the reaction AlF3* → AlF2* + F* on Ru(0001) was studied in harmonic transition-state theory on RPBE//rev-vdW-DF2, where its base-10 logarithm of the forward reaction rate constant in s⁻¹ at 200 °C equals 2.9, its base-10 logarithm of the forward reaction rate constant in s⁻¹ at 300 °C equals 4.7, its base-10 logarithm of the forward reaction rate constant in s⁻¹ at 400 °C equals 6.0, its base-10 logarithm of the per-site reverse rate constant in s⁻¹ at 300 °C and unit coverages equals 11.7 and its log10 γ at 300 °C, γ = reaction probability per gas-surface collision equals -4.9.
Within harmonic transition-state theory on RPBE//rev-vdW-DF2, MoO(acac)* → MoO* + acac* on Mo(321) (acac: acetylacetonate) (remark: the barrier may be far too high, as the path may not begin at the reactant's lowest pose; no saddle, as the path falls straight to the products) is found to have a base-10 logarithm of the forward reaction rate constant in s⁻¹ at 200 °C of -0.4, a base-10 logarithm of the forward reaction rate constant in s⁻¹ at 300 °C of 1.9, a base-10 logarithm of the forward reaction rate constant in s⁻¹ at 400 °C of 3.5 and a base-10 logarithm of the per-site reverse rate constant in s⁻¹ at 300 °C and unit coverages of 1.6.